DFT results

DFT (PBEsol) run on CuSnSbSe3 (space group P21/m), (010) surface, 8.0 Å film finished: γ_surf = 0.30 J/m²
PET-OMat-S (machine-learned potential) run on tetragonal NiAu4Zn3 intermetallic (space group P4/mmm, No. 123) finished: elastic constant C44 = 46.75 GPa, Poisson's ratio from the Hill-averaged bulk and shear moduli = 0.428
HSE06 hybrid DFT run on hexagonal uranium oxide (U3O8) (space group P-62m, No. 189), substitutional Hf impurity at the U site, dopant: Hf, 11.1% finished: calculated E_gap (HOMO-LUMO) = 2.598 eV, net magnetic moment of the simulation cell (spin only) = 4 μB, maximum atom-resolved spin moment = 0.839 μB
EAM (force field) run on orthorhombic Ta2Ni5 intermetallic (space group Ibam, No. 72) finished: min. optical phonon freq. at Γ (imag. as negative) = -40.54 cm^-1
PET-OMat-S (machine-learned potential) run on hexagonal titanium niobium germanide (Ti3Nb2Ge3) (space group P63/mcm, No. 193), substitutional vanadium impurity at the Ti site, 1-in-12 replacement finished: substitution energy E_sub = 0.90 eV
PET-OMat-S (machine-learned potential) run on tetragonal rubidium calcium chloride (RbCaCl3) (space group P4/mbm, No. 127), (101) face, 8.7 Å thick layer finished: γ_surf = 0.26 J/m²
GW (G₀W₀@HSE06) run on Bi2As2Se3O4 (space group Amm2) finished: calculated E_g = 0.69 eV
r2SCAN+rVV10 run on tetragonal Cu2PdGeSe4 (space group I-42m, No. 121), substitutional P impurity at the Se site, 1-in-16 replacement finished: near-Fermi-level density of states (DOS, window half-width ≈ 0.4 eV) = 0.532 states/eV per atom
MS-B86bl run on Nb2CN (space group Cmc21), (110) surface, 4.1 Å film (remark: doubtful: it includes the strain energy of another functional's geometry) finished: γ_surf = 2.34 J/m²
HSEsol run on orthorhombic potassium strontium niobium oxide (KSrNb2O6) (space group Cmmm, No. 65), substitutional B impurity at the O site (site 2 of 2), 1-in-18 replacement finished: near-Fermi-level density of states (DOS, window half-width ≈ 0.4 eV) = 0.082 states/eV per atom
HSE06 hybrid DFT run on 2H-BaNiO3, substitutional Cr impurity at the Ni site, 1-in-6 replacement finished: calculated largest energy gap near the Fermi level = 2.769 eV, calculated E_gap (HOMO-LUMO) = 2.769 eV, net magnetic moment of the simulation cell (spin only) = 2 μB, maximum atom-resolved spin moment = 1.736 μB
SevenNet-0+D3(BJ) (machine-learned potential) run on monoclinic cadmium mercury oxide (Cd2HgO3) (space group Cc, No. 9) finished: compression modulus = 89 GPa
HSE06+D3(BJ) run on monoclinic TaW3S3Se5 (space group Pm, No. 6), neutral W monovacancy (next to 1 S and 5 Se), 24-atom simulation cell finished: near-Fermi-level density of states (DOS, window half-width ≈ 0.4 eV) = 0.251 states/eV per atom
rMS-RPBEl run on Zr5ZnSn3 (space group P63/mcm), In substituting for Sn, 1 in 12 (remark: doubtful: it includes the strain energy of another functional's geometry) finished: substitution energy E_sub = 0.88 eV
BEEF-vdW run on VMn2Al5 (space group I4/mmm), (100) surface, 9.5 Å film finished: electron work function = 4.67 eV
PET-OMAD-S (machine-learned potential) run on monoclinic cadmium mercury zinc telluride (CdHg2Zn2Te5) (space group C2, No. 5), (100) face, 5.0 Å thick layer finished: γ_surf = 0.32 J/m²
r2SCAN meta-GGA run on cubic indium manganese zinc fluoride (In2MnZnF6) (space group Fm-3m, No. 225) finished: unit-cell edge length a = 8.346 angstrom
HLE17 run on YSi2 (space group P6/mmm), Li substituting for Si, 6.25% Li finished: near-Fermi-level density of states (DOS, window half-width ≈ 0.4 eV) = 0.467 states/eV per atom
vdW-DF3-opt1 run on tetragonal nickel aluminum selenide (Ni5AlSe2) (space group I4/mmm, No. 139), freestanding sheet, layer number N = 1 finished: electron work function = 4.92 eV
r2SCAN+D3(BJ) run on hexagonal Bi2Ge3O9 (space group P63/m, No. 176), substitutional As impurity at the Bi site, 1-in-4 replacement finished: unit-cell edge length a = 6.989 angstrom, mean distance between the dopant and its 3 nearest neighbours = 1.813 angstrom, ΔV_atom/V_atom = -0.113 %
r2SCAN meta-GGA run on Cu2GeSe3 (space group Cmc21), Cl substituting for Se (next to 3 Cu and 1 Ge), 1 in 18 finished: unit-cell edge length a = 11.82 angstrom, unit-cell parameter b = 6.766 angstrom, c = 6.506 angstrom, mean distance between the dopant and its 4 nearest neighbours = 2.512 angstrom, ΔV_atom/V_atom = 0.497 %
SG4 run on MoPtPd, (110) film, about 11 Å thick (on the ordered crystal's own axes), with Ni for the outermost Pd finished: electron work function = 5.00 eV
rVV10 run on cubic MgY2Ag intermetallic (space group Fm-3m, No. 225), substitutional Cu impurity at the Ag site, 1-in-8 replacement finished: substitution energy E_sub = 0.32 eV
HSE06 hybrid DFT run on Y3PtIn3Sn2 intermetallic, slab model of the (10-10) surface, slab thickness of about 13 Å, indexed in the ordered cell, Sn atoms nearest the surface replaced with Si finished: electron work function = 3.33 eV